We ran PBEsol on rescaled r2SCAN geometries on the H-P pair (interstitial H and P on Cu's site) in cubic Cu [Fm-3m, cubic] (108-site supercell) (remark: not checked against measurements) and found that its binding energy (of the most stable configuration found, positive if they attract) is -0.018 eV.